At the HSE06 level, Ag3 Nb1 O4 (#121) shows a formation energy of -1.20 eV/atom. At the r²SCAN level, Pb1 S1 Se2 Zn2 (#156) (remark: doubtful: it includes the strain energy of another functional's geometry) shows a formation energy of -0.56 eV/atom. According to rSCAN, Nb3 O8 V1 (#47) (remark: doubtful: it includes the strain energy of another functional's geometry) has a formation energy of -2.83 eV/atom. At the PBEsol level, Mg2 S3 Ta1 (#164) shows a formation energy of -1.07 eV/atom. At the BEEF-vdW level, Ge2 Hf3 Ni3 Si1 (#189) shows a formation energy of -0.71 eV/atom. According to HSE06, Pb3SnHg2Te6 (Cmmm) (remark: doubtful: it includes the strain energy of another functional's geometry) has a formation energy of -0.27 eV/atom. At the SevenNet-0 (machine-learned potential) level, Pd3 Pt3 Zn2 (#47) shows a formation energy of -0.33 eV/atom. According to HSE06, Cu1 Ni2 Zn1 (#225) has a formation energy of -0.08 eV/atom. According to HSE06, PtInGa (P4/nmm) has a formation energy of -0.64 eV/atom. According to r²SCAN, Cu3 S2 Se1 (#115) has a formation energy of -0.26 eV/atom. At the PBEsol level, ordered In₀.₅Ga₀.₅As (#74) shows a formation energy of -0.03 eV/atom. At the MS-PBEl level, Fe1 S6 V2 (#12) (remark: doubtful: it includes the strain energy of another functional's geometry) shows a formation energy of -0.62 eV/atom.